rhombohedral Sr₂MgSbO₆ [R3̄, no. 148] was studied in r²SCAN, where its mean O spin moment together with the spin it induces in its surroundings equals 0.17 Bohr magnetons.

Within r²SCAN, monoclinic NaBeGaCl₄ [P2₁/m, no. 11] is found to have a DOS effective mass m*_DOS (holes) of 2.0 m_0, a VB effective density of states at 300 K of 7.1e+19 cm⁻³ and a VB1–VB2 splitting of 0.00 eV.